First-principles data

## Ga4PtRh3Sr2 (P-4m2)
r2SCAN meta-GGA results
energy of formation: -0.78 eV per atom

## Zr2SnN (R-3m)
r2SCAN meta-GGA results
interband ε2 (3 eV): 13
interband ε2 (5 eV): 6.9

## As2KPRb (Fmmm)
r²SCAN+rVV10 results
hole mass (along b): 0.44 m_e
hole mass (along a): 0.78 m_e
hole mass (along c): 2.1 m_e

## BNTi2 (Cmcm)
r2SCAN meta-GGA results
elastic constant (C44): 154 GPa
elastic constant (C55): 213 GPa
elastic constant (C66): 147 GPa

## Ni3GeS4 (C2)
r²SCAN shifted to the HSE06 gap results
refractive index at long wavelengths: 4.51
electronic permittivity: 20.4
refractive index at 589 nm: 2.53
birefringence at long wavelengths: 0.558
birefringence at 589 nm: 1.339
onset of direct absorption at 1 per μm: 1.06 eV

## Al2In2Mg7 (C2/m)
r2SCAN meta-GGA results
unscreened plasma energy of free electrons: 6.11 eV
least unscreened plasma energy over polarisations: 5.64 eV
lowest plasmon: 11.74 eV
plasmonic quality −ε1/ε2 at 633 nm: 2.1
sunlight absorbed by an opaque piece: 14 %
daylight through a 10 nm film: 17 %

## C12H13FO4 (P2_1)
r²SCAN+rVV10 results
mean Bader charge (C): 0.33 e
mean Bader charge (H): 0.11 e
mean Bader charge (O): -1.19 e
mean Bader charge (F): -0.69 e

## C10H10ClNO4 (P21/m)
r²SCAN+rVV10 results
distance to the next valence band: 0.00 eV

## IrLa4Sn3 (Pmm2)
r2SCAN meta-GGA results
interband ε2 (3 eV): 14
interband ε2 (5 eV): 8.8

## CoFe (Imma)
r2SCAN meta-GGA results
states at the Fermi level: 0.46 per eV per atom

## Lu5Ga3O (I4/mcm)
r2SCAN meta-GGA results
elastic constant (C11): 158 GPa
elastic constant (C12): 27.5 GPa
elastic constant (C13): 49.4 GPa
elastic constant (C33): 136 GPa
elastic constant (C44): 71.3 GPa
elastic constant (C66): 57.0 GPa

## La2CrAl3 (R-3m)
r2SCAN meta-GGA results
mean Bader charge (La): 1.09 e
mean Bader charge (Cr): -0.20 e
mean Bader charge (Al): -0.66 e

## EuGeS4Zn (Fddd)
r2SCAN meta-GGA results
nearest neighbours (Ge–S): 2.18 Å
nearest neighbours (Zn–S): 2.30 Å
nearest neighbours (Eu–S): 3.01 Å

## Y2Sc2Si2C (I4/mmm)
r2SCAN meta-GGA results
reflectance (450 nm): 45 %
reflectance (550 nm): 50 %
reflectance (633 nm): 49 %
reflectance (650 nm): 49 %

## Cm2WN4 (Fddd)
r2SCAN meta-GGA results
distance to the next valence band of its spin: 0.00 eV

## Co3Ni2O8 (P-1)
r²SCAN+U results
mean Bader basin volume (Ni): 8.8 Å³
mean Bader basin volume (Co): 6.7 Å³
mean Bader basin volume (O): 10.6 Å³